First-principles data

| formula | symmetry | case | method | remark | magnetic moment per atom [μB per atom] |
|---|---|---|---|---|---|
| CoPtNi2 (110) surface | P4mm, No. 99 | thickness t = 7.4 Å | HSE06 hybrid DFT | - | 1.06 |
| CoAl | P3m1 | (11-20) surface, 8.0 Å film | DFT (PBEsol) | - | 0.55 |
| LiMnF4 | P21/c | (110) surface, 8.5 Å film | HSE06 hybrid DFT | - | 0.67 |
| wolframite-type FeMoO4 (110) surface | - | thickness t = 3.6 Å | r2SCAN meta-GGA | - | 0.67 |
| NdCo2B2 (100) surface | I4/mmm, No. 139 | thickness t = 3.5 Å | rMS-RPBEl | - | 1.28 |
| Mn3Ga2Al | Cmmm, No. 65 | - | DFT-LDA | - | 1.22 |
| VRh2Ga | I4/mmm, No. 139 | - | r2SCAN meta-GGA | - | 0.22 |
| V2CrRh5 | Amm2, No. 38 | - | r2SCAN+rVV10 | not the ground state | 0.32 |
| Rh2Co5 | R-3m, No. 166 | - | r2SCAN meta-GGA | - | 1.58 |
| IrCo3Ni2 (11-20) surface | P3m1, No. 156 | thickness t = 7.7 Å | DFT (PBEsol) | - | 1.18 |
| CrPd4 (110) surface | I4/m, No. 87 | thickness t = 4.3 Å | MVS | not the ground state | 0.77 |
| Mn3Rh2Se8 | C2/m, No. 12 | - | DFT (PBEsol) | not the ground state | 0.83 |
| Na2CuF4 | P2_1/c, No. 14 | - | DFT (PBEsol) | - | 0.14 |
| LaMnFeSi2 (100) surface | I-4m2, No. 119 | thickness t = 5.9 Å | DFT (PBEsol) | - | 0.73 |
| Co3Si (010) surface | Cmcm, No. 63 | thickness t = 11.0 Å | HSE06 hybrid DFT | doubtful: the cells may be in different spin or electronic states, so their differences needn't come from the stated change | 1.22 |
| Fe2S3N | Pm, No. 6 | - | DFT (PBEsol) | - | 0.13 |